{"formula": "WCu2Al", "sg": "No. 123", "xc": "PET-OMat-S (machine-learned potential)", "K0 [GPa]": 172}
{"formula": "Mn4FeCoAl6", "sg": "No. 38", "xc": "PET-OMat-S (machine-learned potential)", "lowest Γ-point phonon frequency excluding acoustic modes (imaginary reported as negative) [cm-1]": 83.55}